Computed values

PBE+D3(BJ) predicts that ordered AlAs$_{0.25}$Sb$_{0.75}$ in P$\bar{4}$3m (remark: doubtful) has a static dielectric constant of 12.9.